glassy Si–Al–O–N (26.4 at.% Si, 13 at.% Al, 36.9 at.% O and 23.6 at.% N) by r2SCAN+rVV10 (remark: a learned potential made the glass; this method failed its lab check; its conductivities tend to be low) → harmonic (Allen-Feldman) thermal conductivity at 100 K 0.484 W/m-K, harmonic (Allen-Feldman) thermal conductivity at 150 K 0.752 W/m-K, harmonic (Allen-Feldman) thermal conductivity at 200 K 0.954 W/m-K, harmonic (Allen-Feldman) thermal conductivity at 250 K 1.10 W/m-K, harmonic (Allen-Feldman) thermal conductivity at 400 K 1.37 W/m-K, harmonic (Allen-Feldman) thermal conductivity at 500 K 1.46 W/m-K
glassy Ta–Zr–O (24 at.% Ta, 5.3 at.% Zr and 70.7 at.% O) by r2SCAN+rVV10 (remark: a learned potential made the glass; this method failed its lab check; its conductivities tend to be low) → harmonic (Allen-Feldman) thermal conductivity at 600 K 0.850 W/m-K
glassy Hf–La–Si–Ba–O–N (21.6 at.% Hf, 10.4 at.% La, 3 at.% Si, 2.2 at.% Ba, 53.9 at.% O and 8.8 at.% N) by r2SCAN+rVV10 (remark: a learned potential made the glass; this method failed its lab check; its conductivities tend to be low) → harmonic (Allen-Feldman) thermal conductivity at 100 K 0.379 W/m-K, harmonic (Allen-Feldman) thermal conductivity at 150 K 0.501 W/m-K, harmonic (Allen-Feldman) thermal conductivity at 200 K 0.589 W/m-K, harmonic (Allen-Feldman) thermal conductivity at 250 K 0.652 W/m-K, harmonic (Allen-Feldman) thermal conductivity at 400 K 0.750 W/m-K, harmonic (Allen-Feldman) thermal conductivity at 500 K 0.780 W/m-K
a-Te₂₉As₂₇S₂₇Se₁₇ by r2SCAN+rVV10 (remark: a learned potential made the glass; this method failed its lab check; its conductivities tend to be low) → harmonic (Allen-Feldman) thermal conductivity at 100 K 0.125 W/m-K, harmonic (Allen-Feldman) thermal conductivity at 150 K 0.131 W/m-K, harmonic (Allen-Feldman) thermal conductivity at 200 K 0.133 W/m-K, harmonic (Allen-Feldman) thermal conductivity at 250 K 0.135 W/m-K, harmonic (Allen-Feldman) thermal conductivity at 400 K 0.136 W/m-K, harmonic (Allen-Feldman) thermal conductivity at 500 K 0.137 W/m-K
glassy In–Mg–Si–O (22.6 at.% In, 9.7 at.% Mg, 8.1 at.% Si and 59.7 at.% O) by r2SCAN+rVV10 (remark: a learned potential made the glass; this method failed its lab check; its conductivities tend to be low) → harmonic (Allen-Feldman) thermal conductivity at 100 K 0.401 W/m-K, harmonic (Allen-Feldman) thermal conductivity at 150 K 0.537 W/m-K, harmonic (Allen-Feldman) thermal conductivity at 200 K 0.631 W/m-K, harmonic (Allen-Feldman) thermal conductivity at 250 K 0.695 W/m-K, harmonic (Allen-Feldman) thermal conductivity at 400 K 0.793 W/m-K, harmonic (Allen-Feldman) thermal conductivity at 500 K 0.823 W/m-K
glassy Si–La–O (31.9 at.% Si, 1.7 at.% La and 66.4 at.% O) by r2SCAN+rVV10 (remark: a learned potential made the glass; the cells have voids; this method failed its lab check; its conductivities tend to be low) → harmonic (Allen-Feldman) thermal conductivity at 100 K 0.426 W/m-K, harmonic (Allen-Feldman) thermal conductivity at 150 K 0.592 W/m-K, harmonic (Allen-Feldman) thermal conductivity at 200 K 0.708 W/m-K, harmonic (Allen-Feldman) thermal conductivity at 250 K 0.792 W/m-K, harmonic (Allen-Feldman) thermal conductivity at 400 K 0.945 W/m-K, harmonic (Allen-Feldman) thermal conductivity at 500 K 1.00 W/m-K
glassy BC:H (60 at.% B, 7 at.% C and 33 at.% H, mass density 1.481 g cm⁻³) by r2SCAN+rVV10 (remark: a learned potential made the glass; the alloy has partly unmixed; this method failed its lab check; its conductivities tend to be low) → harmonic (Allen-Feldman) thermal conductivity at 600 K 0.767 W/m-K
glassy Si–B–Zr–O (24.3 at.% Si, 8.7 at.% B, 1.7 at.% Zr and 65.2 at.% O) by r2SCAN+rVV10 (remark: a learned potential made the glass; this method failed its lab check; its conductivities tend to be low) → harmonic (Allen-Feldman) thermal conductivity at 100 K 0.406 W/m-K, harmonic (Allen-Feldman) thermal conductivity at 150 K 0.550 W/m-K, harmonic (Allen-Feldman) thermal conductivity at 200 K 0.652 W/m-K, harmonic (Allen-Feldman) thermal conductivity at 250 K 0.726 W/m-K, harmonic (Allen-Feldman) thermal conductivity at 400 K 0.863 W/m-K, harmonic (Allen-Feldman) thermal conductivity at 500 K 0.916 W/m-K
amorphous Al65Ti19Sr16 oxide by r2SCAN+rVV10 (remark: a learned potential made the glass; this method failed its lab check; its conductivities tend to be low) → harmonic (Allen-Feldman) thermal conductivity at 100 K 0.471 W/m-K, harmonic (Allen-Feldman) thermal conductivity at 150 K 0.702 W/m-K, harmonic (Allen-Feldman) thermal conductivity at 200 K 0.873 W/m-K, harmonic (Allen-Feldman) thermal conductivity at 250 K 0.999 W/m-K, harmonic (Allen-Feldman) thermal conductivity at 400 K 1.21 W/m-K, harmonic (Allen-Feldman) thermal conductivity at 500 K 1.28 W/m-K
glassy Al–Hf–Si–O (16.6 at.% Al, 11.6 at.% Hf, 7.9 at.% Si and 63.9 at.% O) by r2SCAN+rVV10 (remark: a learned potential made the glass; this method failed its lab check; its conductivities tend to be low) → harmonic (Allen-Feldman) thermal conductivity at 100 K 0.356 W/m-K, harmonic (Allen-Feldman) thermal conductivity at 150 K 0.521 W/m-K, harmonic (Allen-Feldman) thermal conductivity at 200 K 0.649 W/m-K, harmonic (Allen-Feldman) thermal conductivity at 250 K 0.747 W/m-K, harmonic (Allen-Feldman) thermal conductivity at 400 K 0.915 W/m-K, harmonic (Allen-Feldman) thermal conductivity at 500 K 0.972 W/m-K
glassy Si–Al–Zr–O–N (27.5 at.% Si, 8.6 at.% Al, 3.1 at.% Zr, 34 at.% O and 26.7 at.% N) by r2SCAN+rVV10 (remark: a learned potential made the glass; this method failed its lab check; its conductivities tend to be low) → harmonic (Allen-Feldman) thermal conductivity at 600 K 1.39 W/m-K
glassy SiC:H (6 at.% Si, 78 at.% C and 16 at.% H, mass density 2.163 g cm⁻³) by r2SCAN+rVV10 (remark: a learned potential made the glass; this method failed its lab check; its conductivities tend to be low) → harmonic (Allen-Feldman) thermal conductivity at 600 K 1.85 W/m-K
amorphous Si64N31H5 at 2.608 g/cm³ by r2SCAN+rVV10 (remark: a learned potential made the glass; this method failed its lab check; its conductivities tend to be low) → harmonic (Allen-Feldman) thermal conductivity at 600 K 0.978 W/m-K
glassy Si–Al–Ca–O–N (27.4 at.% Si, 10.5 at.% Al, 2.4 at.% Ca, 32.8 at.% O and 26.8 at.% N) by r2SCAN+rVV10 (remark: a learned potential made the glass; this method failed its lab check; its conductivities tend to be low) → harmonic (Allen-Feldman) thermal conductivity at 600 K 1.46 W/m-K
amorphous In41Sn32Zn27 oxide by r2SCAN+rVV10 (remark: a learned potential made the glass; this method failed its lab check; its conductivities tend to be low) → harmonic (Allen-Feldman) thermal conductivity at 600 K 0.893 W/m-K
glassy SiCN:H (10 at.% Si, 63 at.% C, 7 at.% N and 20 at.% H, mass density 2.733 g cm⁻³) by r2SCAN+rVV10 (remark: a learned potential made the glass; the glass is under strong stress; this method failed its lab check; its conductivities tend to be low) → harmonic (Allen-Feldman) thermal conductivity at 600 K 2.02 W/m-K
glassy Sn–Ga–Zn–O (17.5 at.% Sn, 13.3 at.% Ga, 7.2 at.% Zn and 62 at.% O) by r2SCAN+rVV10 (remark: a learned potential made the glass; this method failed its lab check; its conductivities tend to be low) → harmonic (Allen-Feldman) thermal conductivity at 100 K 0.462 W/m-K, harmonic (Allen-Feldman) thermal conductivity at 150 K 0.621 W/m-K, harmonic (Allen-Feldman) thermal conductivity at 200 K 0.729 W/m-K, harmonic (Allen-Feldman) thermal conductivity at 250 K 0.804 W/m-K, harmonic (Allen-Feldman) thermal conductivity at 400 K 0.921 W/m-K, harmonic (Allen-Feldman) thermal conductivity at 500 K 0.956 W/m-K
glassy Si–B–Al–O (18.5 at.% Si, 13.1 at.% B, 4.7 at.% Al and 63.7 at.% O) by r2SCAN+rVV10 (remark: a learned potential made the glass; the cells have voids; this method failed its lab check; its conductivities tend to be low) → harmonic (Allen-Feldman) thermal conductivity at 100 K 0.409 W/m-K, harmonic (Allen-Feldman) thermal conductivity at 150 K 0.566 W/m-K, harmonic (Allen-Feldman) thermal conductivity at 200 K 0.679 W/m-K, harmonic (Allen-Feldman) thermal conductivity at 250 K 0.763 W/m-K, harmonic (Allen-Feldman) thermal conductivity at 400 K 0.917 W/m-K, harmonic (Allen-Feldman) thermal conductivity at 500 K 0.976 W/m-K
glassy Si–Al–O–N (30 at.% Si, 12.2 at.% Al, 16.8 at.% O and 41 at.% N) by r2SCAN+rVV10 (remark: a learned potential made the glass; this method failed its lab check; its conductivities tend to be low) → harmonic (Allen-Feldman) thermal conductivity at 600 K 1.69 W/m-K
glassy Ge₃Te₄Se₃ by r2SCAN+rVV10 (remark: a learned potential made the glass; this method failed its lab check; its conductivities tend to be low) → harmonic (Allen-Feldman) thermal conductivity at 600 K 0.129 W/m-K
amorphous Ta60Zr32Ba8 oxide by r2SCAN+rVV10 (remark: a learned potential made the glass; this method failed its lab check; its conductivities tend to be low) → harmonic (Allen-Feldman) thermal conductivity at 600 K 0.907 W/m-K
glassy Si–Zr–P–O (23.8 at.% Si, 7.6 at.% Zr, 1.7 at.% P and 66.9 at.% O) by r2SCAN+rVV10 (remark: a learned potential made the glass; this method failed its lab check; its conductivities tend to be low) → harmonic (Allen-Feldman) thermal conductivity at 600 K 0.903 W/m-K
glassy SiBC:H (55 at.% Si, 29 at.% B, 5 at.% C and 11 at.% H, mass density 2.268 g cm⁻³) by r2SCAN+rVV10 (remark: a learned potential made the glass; this method failed its lab check; its conductivities tend to be low) → harmonic (Allen-Feldman) thermal conductivity at 100 K 0.395 W/m-K, harmonic (Allen-Feldman) thermal conductivity at 150 K 0.534 W/m-K, harmonic (Allen-Feldman) thermal conductivity at 200 K 0.617 W/m-K, harmonic (Allen-Feldman) thermal conductivity at 250 K 0.668 W/m-K, harmonic (Allen-Feldman) thermal conductivity at 400 K 0.737 W/m-K, harmonic (Allen-Feldman) thermal conductivity at 500 K 0.756 W/m-K
glassy Hf–La–O (22.1 at.% Hf, 13.5 at.% La and 64.4 at.% O) by r2SCAN+rVV10 (remark: a learned potential made the glass; this method failed its lab check; its conductivities tend to be low) → harmonic (Allen-Feldman) thermal conductivity at 600 K 0.893 W/m-K